wurtzite Al$_{0.67}$Sc$_{0.33}$N alloyed with B at 4.17% of the cation sites, zero stress, one Al$_{30}$Sc$_{16}$B$_{2}$N$_{48}$ special quasirandom structure (SQS), single-domain by r²SCAN (remark: not checked against measurements) -> piezoelectric constant e33 2.77 C/m², piezoelectric constant e31 -0.74 C/m², piezoelectric constant e15 -0.22 C/m², piezoelectric constant e31,f of a clamped film -2.47 C/m²
scission of SiCl$_{2}$I$_{2}$* into SiClI$_{2}$* and Cl* on the (100) face of the δ phase of Ni$_{2}$Si terminated by Ni (axes b < a < c) by r2SCAN+rVV10//rev-vdW-DF2 (remark: the same calculation in rev-vdW-DF2 missed its lab check; the saddle is mainly another motion than the bond's breaking) -> activation barrier from the adsorbed reactant 0.38 eV, energy of the transition state relative to the gas-phase reactant -1.50 eV
a-Al$_{2}$O$_{3}$ (7.2 OH/nm²) bearing O-MoOCl$_{3}$* from O-H* + MoOCl$_{4}$ → O-MoOCl$_{3}$* + HCl, H2 adsorbed, 1.11 nm² supercell, gas pressure 10 Pa by transition-state theory on r2SCAN+rVV10 (remark: not checked against measurements; one patch of a glass that a learned potential made; the slab has a lower form) -> log10 of the equilibrium fractional coverage by the intact molecule, ignoring reactions (250 °C) -8.1
P-4m2 phase of Si$_{3}$Ge with 1.5×10²¹ phosphorus atoms per cubic centimeter filling 12.5% of the germanium lattice positions, long-range-ordered alloy, regularly spaced neutral dopants, constrained to the pristine r2SCAN cell, no SO coupling by r²SCAN (remark: not checked against measurements) -> number of free electrons per dopant 1
atomic N adsorbed on amorphous SiO2 with 4.1 Si-CH3 per nm², θ = 0.69 nm⁻² by RPBE-D3//r2SCAN+rVV10 (remark: not checked against measurements; one small patch, and a learned potential made the glass; at best metastable, as a reacted form is lower in r2SCAN+rVV10; a bond of the surface opens) -> adsorption energy (negative if bound) -1.14 eV, adsorption energy (against half a free N2 molecule) 3.92 eV
gas-phase dissociation GeMe2Br2⁺ → GeMeBr2⁺ + CH3 by ωB97M-V//ωB97X-D3(BJ) (remark: not checked against measurements) -> dissociation energy at 0 K 1.25 eV
CH2CCHC adsorbed on Ru(0001) by optB88-vdW//rev-vdW-DF2 (remark: the same calculation in rev-vdW-DF2 missed its lab check) -> formation energy (against CH4(g) and H2(g)) 3.48 eV
the reaction Mo((CH3)3CN)2(N(CH3)2)2* → Mo((CH3)3CN)2(CH3NCH2)(N(CH3)2)* + H* on Si-terminated tetragonal MoSi2(112) by rev-vdW-DF2 (remark: this method missed its lab check; the surface itself rearranges; the barrier may be far too high, as the path may not begin at the reactant's lowest pose) -> activation barrier from the adsorbed reactant 1.36 eV, energy of the transition state relative to the gas-phase reactant -1.72 eV
gaseous WI, name: tungsten monoiodide by PBE0-D3(BJ)//ωB97X-D3(BJ) (remark: not checked against measurements; includes a large, rough spin-orbit shift; a ground state's spin is unsure) -> adiabatic electron affinity 1.47 eV
tungsten (110) surface with an ordered (2×1) oxygen adlayer in three-fold hollows at half-monolayer coverage, reaction Hf(NEtMe)4 → Hf(NEtMe)3* + NEtMe* (Hf(NEtMe)4 = tetrakis(ethylmethylamido)hafnium), 1.13 nm² supercell, gas pressure 10 Pa by transition-state theory on optB88-vdW//r2SCAN+rVV10 (remark: r2SCAN+rVV10 missed its lab check on sticking probabilities; crowded by its periodic images; the product can fall back, so it assumes a further step that takes 1 s) -> log10 of the net rate per site in s⁻¹, ignoring competing reactions (150 °C) 4.1, log10 of the net rate per site in s⁻¹, ignoring competing reactions (250 °C) 4.1, log10 of the net rate per site in s⁻¹, ignoring competing reactions (350 °C) 4.0, log10 of the net rate per site in s⁻¹, ignoring competing reactions (450 °C) 2.5
Co(acac)3 adsorbed on Al/Co-terminated CoAl(110), acac: acetylacetonate by r2SCAN+rVV10//rev-vdW-DF2 (remark: the same calculation in rev-vdW-DF2 missed its lab check; the slab's lower magnetic state isn't used) -> adsorption energy (negative if bound) -2.81 eV, formation energy (against Co(s), CH4(g), H2O(g) and H2(g)) 14.87 eV
gaseous Ti(OH)3⁻, singlet, anion of: trihydroxotitanium by PBE0-D3(BJ)//ωB97X-D3(BJ) -> electronic energy of the triplet relative to the singlet 0.04 eV
IrGe4 (space group P3121), r2SCAN structure by HSE06 + Boltzmann transport with a constant mean free path (remark: not checked against measurements) -> transverse orbital magnetoresistance Δρ/ρ (averaged over three axes, with field times mean free path at 100 T nm) 2.7 %, transverse orbital magnetoresistance Δρ/ρ (averaged over three axes, with field times mean free path at 1000 T nm) 120 %, longitudinal orbital magnetoresistance Δρ/ρ (averaged over three axes, with field times mean free path at 100 T nm) 1.5 %, longitudinal orbital magnetoresistance Δρ/ρ (averaged over three axes, with field times mean free path at 1000 T nm) 45 %
the aqueous cleavage of the Si-Ge bond of SiH(GeH3)2-GeH3 (a cluster model of SiGe) by HF2⁻, 3 further explicit waters, etchant at 1 mol/L, associative path by ωB97M-V/SMD//B3LYP-D4 (remark: this method missed its lab check; no saddle was found, so a constrained structure stands in for it) -> Gibbs energy of the second transition state relative to the separated reactants (Si-Ge breaks, 25 °C) 88.7 kJ/mol
zinc-blende GeSi (space group F-43m), In on Ge's site, ordered model, charge -1, no free-carrier scattering, 1e20 defects/cm³, 300 K, relaxation-time approximation by PBEsol (partly with r2SCAN force constants) + T-matrix and Boltzmann transport (remark: the same calculation in r2SCAN missed its lab check on dopants that give free carriers; the real, disordered material conducts heat much less well) -> phonon frequency (below which 50% of the heat is carried) 1.4 THz, phonon mean free path (below which 50% of the heat is carried) 890 nm
amorphous Ta2O5 with 4.7 OH per nm², reaction O-H* + HfCp(NMe2)3 → O-Hf(C5H5)(NMe2)2* + HNMe2 (first ligand exchange), 1.27 nm² cell by rev-vdW-DF2//r2SCAN+rVV10 (remark: not checked against measurements; one patch of a glass that a learned potential made) -> adsorption energy before reaction (negative if bound) -1.36 eV, reaction energy (from the separated reactants to the separated products) -1.65 eV, reaction energy (from the separated reactants to the separated products, at the best site found) -1.79 eV, reaction energy (from the separated reactants to the adsorbed products, before desorption) -2.51 eV, desorption energy of the gaseous product 0.86 eV
gaseous RuHCl2⁺, triplet, cation of: dichlorohydridoruthenium by PBE0-D3(BJ)//ωB97X-D3(BJ) (remark: the singlet is spin-contaminated, so the true gap is probably about twice this) -> electronic energy of the singlet relative to the triplet 0.28 eV
Si-doped monoclinic Hf$_{0.5}$Zr$_{0.5}$O$_{2}$ (P21/c) with 6.25% of cation sites substituted, in-plane cell vectors of the polar phase's (001) plane scaled by -3% biaxial strain, own orientation of lowest energy, one special quasi-random Hf$_{15}$Zr$_{15}$Si$_{2}$O$_{64}$ cell by r2SCAN+rVV10 (remark: the monoclinic phase is strongly distorted) -> density 7.914 g/cm³, effective polar phonon frequency 331 cm-1
native cobalt oxide, modelled as wurtzite CoO(0001) with 5.7 bridging OH/nm², reaction O-H* + MoO2Cl2 → O-MoO2Cl* + HCl at a full inhibitor layer of acetic acid (bound by AcOH + OH* → C2H3O2* + H2O; 5.7 per nm²), less one molecule per cell,, 1.40 nm² supercell, gas pressure 10 Pa by transition-state theory on optB88-vdW//r2SCAN+rVV10 (remark: not checked against measurements; a higher saddle may lie on the way; this method nearly closes the oxide's gap; with estimated vibrations) -> Arrhenius activation energy of the reaction from the adsorbed state (400 °C) 0.77 eV, log10 of the rate constant of the reaction from the adsorbed state in s⁻¹ (400 °C) 7.4, log10 of the reverse rate constant in s⁻¹ (400 °C) 10.0, log10 of the reaction probability per collision (400 °C) 0.0
aminosilane (CH3)3Si-N(CH3)2 on an otherwise adsorbate-free Pt(111) facet, molecular adsorption, coverage 0.94 nm⁻² by r2SCAN+rVV10 -> net Bader charge on the adsorbate 0.26 e, work function change on adsorption -1.61 eV
interstitial Cs in amorphous SiO$_{2}$, E$_{F}$ − E$_{VBM}$ = E$_{g}$/2 by DD-PBE0 on r2SCAN geometries (remark: not checked against measurements; a learned potential made the glass) -> most stable charge state 1 e
gaseous Te(SH)⁺, triplet, cation of: (sulfanyl)tellurium by ωB97X-D3(BJ) (remark: a ground state's spin is unsure) -> harmonic wavenumber (mode 1 of 3 in ascending order) 446 cm-1, harmonic wavenumber (mode 2 of 3 in ascending order) 754 cm-1, harmonic wavenumber (mode 3 of 3 in ascending order) 2683 cm-1
gaseous GeH3(NMe2), name: (dimethylamino)germane by B2GP-PLYP-D3(BJ)//ωB97X-D3(BJ) (remark: not checked against measurements) -> vertical ionization energy 8.33 eV, adiabatic ionization energy 7.71 eV
isolated neutral F–W atom pair, lowest-energy state found, zero impact parameter, as a function of c.m. collision energy by scalar-relativistic LDA (remark: not checked against measurements) -> distance of closest approach (at 300 eV) 0.691 Å, distance of closest approach (at 1000 eV) 0.4939 Å, distance of closest approach (at 3000 eV) 0.3378 Å
2H-MoS$_{2}$, Na interstitial defect, atoms exchanged with reservoirs of the pure elements by r2SCAN+rVV10 with HSE06 band edges (remark: a lower state may be missing; not checked against measurements) -> formation energy with Fermi level in mid gap -0.53 eV, most stable charge with Fermi level in mid gap 1 e
CH$_{3}$CH(CH$_{3}$)NC(CH$_{3}$)N(ads) → CH$_{3}$C(CH$_{3}$)NC(CH$_{3}$)N(ads) + H(ads) on the Cu(111) surface by r2SCAN+rVV10//rev-vdW-DF2 (remark: not checked against measurements) -> reaction energy (each species adsorbed separately) 0.44 eV
Pt_5 on NH-terminated TiN(111), NH filling every site of the next N layer, non-reacted adsorption configuration by RPBE (remark: the same calculation in r2SCAN+rVV10 missed its lab check; a lower flat form between the capping groups may have been missed; a larger cell may hold a lower, longer shape; rests on an intact structure that is metastable against reacting with the surface; an idealized termination) -> energy of the heaped or upright form less the flat-lying form -0.55 eV
GaN (P63mc) with Mg on 6.25% of the Ga sites (2.7×10²¹ cm⁻³), periodic array of neutral dopants, at the undoped r2SCAN lattice, no spin-orbit coupling by TASK on r2SCAN geometries (remark: the same calculation in HSE06 missed its lab check; the Fermi level is uncertain) -> rise of the absorption edge 0.343 eV
gas-phase dissociative electron attachment e⁻ + BMe2(NHMe) → BMe2⁻ + NHMe by r2SCAN-D4//ωB97X-D3(BJ) (remark: not checked against measurements) -> thermochemical threshold energy at 0 K 5.36 eV
Ca and Si co-doped wurtzite AlN (8.33% and 8.33% of cation sites, respectively), (0001) thin film under -1% biaxial strain, one quasirandom Al$_{40}$Ca$_{4}$Si$_{4}$N$_{48}$ supercell by r2SCAN+rVV10 (remark: this method missed its lab check) -> electromechanical coupling kt² 5.4 %
Sn-substituted InGaZnO$_{4}$ (R3m, 11.1% of the Zn sublattice, 1.4×10²¹ cm⁻³), crystal with separate Ga and Zn layers, neutral dopants in a periodic supercell, undoped r2SCAN lattice parameters, without SOC by TASK on r2SCAN geometries (remark: not checked against measurements) -> shift of the valence band edge on doping (aligned at the host's cores) -0.137 eV, spectral weight kept by the valence band edge 89 %, share of the valence band edge on Sn 0.3 %
cubic PtSrSi (space group P2$_{1}$3, no. 198), r2SCAN-relaxed structure by r2SCAN with spin–orbit coupling + Boltzmann transport with a constant relaxation time (remark: the same calculation in r2SCAN missed its lab check on Hall coefficients for a constant mean free path) -> ordinary weak-field Hall coefficient at 295 K (negative if electron-like) 9.98 ×10⁻¹⁰ m³/C